Simulation summary

At the ωB97M-V//r2SCAN+rVV10 level, the ligand transfer F* + AlCl3 → Cl* + AlFCl2, which hands Cl to a top Si atom (originally bonded to 3 O and 1 F) on F-covered α-cristobalite SiO2(101), 4.9 F per nm² (lateral cell area of 1.63 nm²) (remark: r2SCAN+rVV10 missed its lab check on barriers; a higher saddle may lie on the way) shows an activation barrier (from the adsorbed state) of 0.91 eV, a transition-state energy (relative to the separated reactants) of 0.20 eV, a reverse barrier (from the adsorbed products) of 0.73 eV and an overall barrier (largest rise from any state to a later one, desorption included) of 0.99 eV. According to HISS + one-dimensional multiphonon theory with HSE06 coupling, a substitutional Pt impurity (Pt_Ge) in alpha-Ge (total magnetic moment 1 μB for q = -1 and 0 μB for q = -2) (remark: the spin is unsure; the carrier changes its orbital on the way; such values missed their lab check badly, and real capture can be far faster) has a direct multiphonon capture cross-section at 300 K (electron capture at charge -1) of 1.1e-16 cm². According to PW6B95-D3(BJ)//ωB97X-D3(BJ), the gas-phase protolysis ScCl3 + HCOOH → Sc(HCOO)Cl2 + HCl (remark: the same calculation in ωB97M-V missed its lab check on activation energies; the saddle lies below the separated products) has an activation enthalpy at 298 K (from separated reactants, singlet path) of -64.8 kJ/mol. At the PBE0-D3(BJ) level, gaseous MgMeCl shows a dipole moment of 2.19 D, a HOMO energy of -7.60 eV, a computed HOMO-LUMO gap of 6.44 eV, a zero-point energy of 93.9 kJ/mol, a standard entropy at 298 K of 288 J/(mol K) and a harmonic wavenumber of the strongest infrared band of 582 cm-1. According to scalar-relativistic CCSD(T), the isolated neutral Nb–Sb diatomic system (lowest-energy state found, zero impact parameter, as a function of c.m. collision energy) (remark: not checked against measurements) has a distance of closest approach (at 1 eV) of 2.010 Å, a distance of closest approach (at 3 eV) of 1.928 Å, a distance of closest approach (at 10 eV) of 1.759 Å, a distance of closest approach (at 30 eV) of 1.523 Å, a distance of closest approach (at 100 eV) of 1.225 Å and a distance of closest approach (at 300 eV) of 0.952 Å. According to transition-state theory on optB88-vdW//r2SCAN+rVV10, tricarbonyl(trimethylenemethane)ruthenium adsorbed on a full inhibitor layer of ethanethiol (bound by EtSH → C2H5S* + ½ H2; 5.0 per nm²), less one molecule per cell, on clean TiN(100) surface (surface cell area 1.78 nm², p = 10 Pa) (remark: not checked against measurements; with estimated vibrations) has a log10 of the equilibrium fractional coverage by the intact molecule, ignoring reactions (250 °C) of -3.9. At the r2SCAN meta-GGA level, P_Rh at the (111) intrinsic stacking fault in Rh [Fm-3m, no. 225] shows a Bader charge of P (on the site nearest the fault plane) of -0.07 e, a distance from P to its nearest atom (on the site nearest the fault plane) of 2.474 Å, a Bader charge of P (far from the fault) of -0.10 e, a distance from P to its nearest atom (far from the fault) of 2.662 Å and a relaxation volume (far from the fault) of -1.7 Å³. According to transition-state theory on rev-vdW-DF2//r2SCAN+rVV10, tricarbonyl(trimethylenemethane)ruthenium adsorbed on a full inhibitor layer of 3-hexyne (bound by hexyne → C6H9* + ½ H2; 3.4 per nm²) on clean cobalt (0001) surface (surface cell area 1.47 nm², p = 10 Pa) (remark: not checked against measurements; with estimated vibrations) has a log10 of the equilibrium fractional coverage by the intact molecule, ignoring reactions (250 °C) of -10.5. At the HSE06 on r2SCAN geometries level, an O atom (bonded to 4 In at 2.13 to 2.33 Å) in In-Zn-O in the amorphous phase (In:Zn at. ratio 5:1) (sample 1, generated by quenching, no defect introduced) (remark: such values missed their lab check; a learned potential made the glass) shows a quadrupole coupling C_Q of ¹⁷O of 3.07 MHz. At the r2SCAN meta-GGA level, an O atom (bonded to 1 In, 1 Ga and 1 Zn; 3.04 Å from the defect) at an O vacancy holding two H (charge 0; as two H on metals; the missing O was bonded to 2 In and 1 Zn; nearest metals In at 2.1 Å, In at 2.5 Å, Zn at 2.5 Å, Zn at 2.6 Å and Zn at 3.7 Å) in low-density a-InGaZnO4 (ρ = 4.75 g/cm³) (remark: not checked against measurements; a learned potential made the glass; with the core hole its sign may differ) shows an initial-state O 1s binding-energy shift (relative to its element's mean in the defect-free film) of 0.34 eV and an initial-state O 1s binding-energy shift (relative to the same atom without the defect) of -0.05 eV. At the r2SCAN meta-GGA level, nickel-on-silicon-site plus silicon monovacancy pair in Ni3Si [Pm-3m, no. 221] (remark: this method missed its lab check on diffusion in compounds; uses lower magnetic states in which it wasn't relaxed) shows an effective formation energy (stoichiometric crystal at 300 °C) of 2.95 eV. According to HSE06 hybrid DFT, a Co–C defect pair (Co_i–C_Si) in diamond cubic Si [Fd-3m, no. 227] (charge 0, spin 1/2, about C2v symmetry, nucleus: Si with 1 C at 1.99 Å, 1 Co at 2.37 Å and 3 Si at 2.44 to 2.46 Å, 2.37 Å from the atom with the most spin, mean of 2 alike) (remark: the isotropic part lacks core polarization) has an isotropic ²⁹Si hyperfine coupling a of 3.31 MHz and an axial ²⁹Si hyperfine coupling b (A∥ = a + 2b) of -4.73 MHz. At the RPBE at r2SCAN's lattice level, C on Si's site next to interstitial H in 4H-SiC [P63mc] (4H polytype, charge +1, Cs symmetry, local vibrational mode: the 2nd highest of 6) (remark: may lie within the host's longitudinal optical band) shows a harmonic wavenumber (96-site cell, one k-point) of 1004 cm-1. At the HSE06 hybrid DFT level, F on O's site in amorphous In-Ga oxide (In:Ga = 1:5) (at an O site originally bonded to Ga at 1.84 Å, Ga at 1.87 Å, In at 2.09 Å, Fermi level at the conduction band minimum, against ½F2 and ½O2) (remark: a learned potential made the glass; not checked against measurements; one site in one model) shows a formation energy (charge -1) of 0.33 eV. According to ωB97M-V/C-PCM//B3LYP-D4, the aqueous cleavage of the Si-Si bond of Si(OH)3-SiH3 (a cluster model of silicon) by F⁻ (2 further explicit waters, etchant at 1 mol/L, associative path) (remark: this method missed its lab check) has a Gibbs energy of the reactant complex relative to the separated reactants (25 °C) of -5.9 kJ/mol, a Gibbs energy of the first transition state relative to the separated reactants (Si-F forms, 25 °C) of 22.6 kJ/mol, a Gibbs energy of the first intermediate relative to the separated reactants (adduct, 25 °C) of 6.3 kJ/mol, a Gibbs energy of the second transition state relative to the separated reactants (Si-Si breaks, 25 °C) of 29.7 kJ/mol, a Gibbs energy of the second intermediate relative to the separated reactants (with the bond broken and a new group on the center, 25 °C) of -1.3 kJ/mol and a Gibbs energy of the third transition state relative to the separated reactants (H transfer, 25 °C) of 0.9 kJ/mol. At the one-shot HSE06 on r2SCAN+rVV10 orbitals and geometries level, a free-standing (100) film of 8 cation layers cut from body-centred tetragonal (P42/mnm) AlN (indexed on a 5.3 × 5.3 × 3.1 Å cell, bare) (remark: not checked against measurements; the k-mesh can miss a band edge) shows an electron affinity (from the bulk band edge, mean of both faces) of 1.58 eV.